First-principles data

formula; symmetry; system; method; remark; result
h-BN; P63/mmc; Si on B's site; r2SCAN+rVV10 with HSE06 band edges; "a charge may not be stable; this method missed its lab check on levels"; "zero phonon line (hole capture at charge 0) 3.56 eV; relaxation energy (hole capture at charge 0) 1.81 eV; mean phonon energy (hole capture at charge 0) 58 meV; lower bound on the Huang Rhys factor (hole capture at charge 0) 31.1; classical barrier to nonradiative capture (hole capture at charge 0) 0.42 eV; emission width at 300 K (hole capture at charge 0) 0.85 eV"
4H-SiC; P6_3mc, no. 186; Ru(i); DD-RSH-CAM; "a lower state may be missing; this method missed its lab check on levels"; "zero phonon line (hole capture at charge +1) 2.21 eV; relaxation energy (hole capture at charge +1) 0.38 eV; mean phonon energy (hole capture at charge +1) 92 meV; lower bound on the Huang Rhys factor (hole capture at charge +1) 4.1; classical barrier to nonradiative capture (hole capture at charge +1) 2.24 eV; emission peak if radiative (hole capture at charge +1) 1.83 eV"
β-Si3N4; P6_3/m, no. 176; P(i); r2SCAN with HSE06 band edges; a lower state may be missing; "zero phonon line (hole capture at charge -1) 3.21 eV; relaxation energy (hole capture at charge -1) 0.78 eV; mean phonon energy (hole capture at charge -1) 74 meV; lower bound on the Huang Rhys factor (hole capture at charge -1) 10.5; classical barrier to nonradiative capture (hole capture at charge -1) 1.90 eV; emission width at 300 K (hole capture at charge -1) 0.60 eV"
baddeleyite (ZrO2); -; Mg(i); r2SCAN with HSE06 band edges + a polaron self-interaction correction; a lower state may be missing; "zero phonon line (hole capture at charge +1) 4.39 eV; relaxation energy (hole capture at charge +1) 0.83 eV; mean phonon energy (hole capture at charge +1) 69 meV; lower bound on the Huang Rhys factor (hole capture at charge +1) 12.0; classical barrier to nonradiative capture (hole capture at charge +1) 3.81 eV; emission width at 300 K (hole capture at charge +1) 0.60 eV"